## scandium tin telluride (ScSnTe) [P4/nmm], at 4 GPa
PBEsol results
remark: without LO-TO splitting
highest optical phonon frequency at Γ: 221 cm-1